DFT results

* monoclinic HfO2 in P21/c, Au on Hf's site, net spin 0 μB at charge +1 and 1 μB at charge 0, in a metastable form at charge 0: HISS (remark: one charge is never the lowest (negative U)) mass-weighted displacement ΔQ between the charge states (+1/0) 2.27 amu^½ Å, largest displacement of an atom between the charge states (+1/0) 0.26 Å